Calculated properties

Within LDA, Cu5Sn [C2] (remark: doubtful: it includes the strain energy of another functional's geometry) is found to have an enthalpy of formation of 0.03 eV/atom.
HfMoNi₆ [P-6m2] was studied in HSE06, where its calculated band gap equals 0.00 eV.
YMn₂Sn₂ [Fmmm] was studied in r2SCAN+rVV10 (remark: doubtful: the cells may be in different spin or electronic states, so their differences needn't come from the stated change), where its volume per atom equals 22.2 Å³/atom.
B3 BeSe was studied in GFN1-xTB (tight binding), where its volume per atom equals 17.0 Å³/atom.
Au₃TaSeTe₃ [R3m] was studied in GW (G0W0@HSE06), where its calculated minimum direct band gap equals 2.145 eV.
RbBaBi [P6₃/mmc] (on the lattice of RbBaSb) was studied in HSEsol, where its calculated minimum direct band gap equals 0.602 eV.
Within MACE-MPA-0 (machine-learned potential), MgSnO₃ [Cmcm] is found to have a wavenumber of the lowest-lying optical phonon at the Brillouin zone centre (negative if imaginary) of -106.0 cm⁻¹.
Ca₂HgSi [Fm-3m] was studied in MACE-MPA-0 (machine-learned potential), where its VRH shear modulus G equals 27.19 GPa, its Young's modulus (Voigt–Reuss–Hill average) equals 66.59 GPa, its single-crystal elastic constant C11 equals 73.94 GPa, its single-crystal elastic constant C12 equals 23.48 GPa, its single-crystal elastic constant C44 equals 28.58 GPa and its polycrystalline Poisson's ratio ν (Hill average) equals 0.225.
MgZn₅S₄Se₂ [P3m1] (+2% biaxial strain in the (0001) plane) was studied in r2SCAN, where its wavenumber of the lowest-lying optical phonon at the Brillouin zone centre (negative if imaginary) equals 36.93 cm⁻¹, its ε_∞ (isotropic average) equals 5.389, its zero-frequency electronic refractive index (directional average) equals 2.321 and its birefringence Δn (n_e − n_o) equals -0.031.
Within OFR2, Zr₆NiIn₂ [P-62m] is found to have a volume per atom of 21.1 Å³/atom.
KNaMg₂Bi₂ [P4mm] was studied in PBEsol (remark: doubtful: the gap is so narrow that the bands may be inverted), where its m_e* equals 0.03 m_0.
SrSi4O9 [P-6c2] was studied in PBEsol, where its bulk elastic modulus equals 138 GPa.
Ca₂CoPt₃ [R-3m] was studied in r2SCAN+SOC (remark: not the ground state), where its magnetic moment equals 0.32 μB per atom.
Pd₃Si₂ [R-3m] (-2.4% biaxial strain in the (0001) plane) was studied in LDA, where its density of states within about 0.2 eV of the Fermi energy equals 0.463 states/eV per atom.
Within rSCAN, NaAlAsH [P6₃mc] (-2% uniaxial strain along [11-20]) is found to have a calculated minimum direct band gap of 3.059 eV.
Within r2SCAN+rVV10, ReSeS [P2/m] (remark: without LO-TO splitting) is found to have an ω_max(Γ) of 436 cm⁻¹.
LaPdIn₃ [I4mm] was studied in r2SCAN, where its volume per atom equals 24.9 Å³/atom.
GaHBr [C2/m] was studied in WC, where its volume per atom equals 26.5 Å³/atom.
Within r2SCAN, Ge₃As₄ [I-43d] (on the lattice of Zr3As4) is found to have a mean bond length between the Ge site and its 8 nearest neighbours of 2.896 Å.
Within DD-r2SCANH, MgAl₂Se₄ [I-42m] (+3% biaxial strain in the (001) plane) is found to have a calculated minimum direct band gap of 3.655 eV.
AlSb [P6₃/mmc] (+2% biaxial strain in the (0001) plane, other dimensions held) was studied in LDA, where its density of states within about 0.2 eV of the Fermi energy equals 0.405 states/eV per atom, its average Fermi velocity equals 7.811 10⁵ m/s and its mean in-plane normal stress in the tension-positive convention equals 2.620 GPa.
Within HSE06, half-Heusler CdCuSb is found to have an enthalpy of formation of -0.07 eV/atom.
Within PBEsol, Ba₃HfZrSnO₉ [P3m1] is found to have a bulk elastic modulus of 162 GPa.
Within HSE06, CuPtAgAl [F-43m] is found to have a density of states within about 0.2 eV of the Fermi energy of 0.259 states/eV per atom and an average Fermi velocity of 13.07 10⁵ m/s.